First-principles data

Crystal  Theory  Remark  Result
reaction Mo(CO)$_{2}$* → Mo(CO)* + CO* on Mo/Si-terminated tetragonal MoSi$_{2}$(110)  r2SCAN+rVV10//rev-vdW-DF2  the same calculation in rev-vdW-DF2 missed its lab check  activation barrier from the adsorbed reactant 0.77 eV
homogeneous gas reaction in which PtCl₂(CO) oxidatively adds SiHCl₃ to afford PtH(SiCl₃)Cl₂(CO)  ωB97X-D3(BJ)  a species has a lower, rearranged form  Si-H distance (broken bond, in the product) 1.99 Å; Si-H Mayer bond order (broken bond, in the product) 0.27; Pt-Si distance (new bond in the product) 2.32 Å; Pt-Si Mayer bond order (new bond in the product) 0.75; Pt-H distance (new bond in the product) 1.58 Å; Pt-H Mayer bond order (new bond in the product) 0.64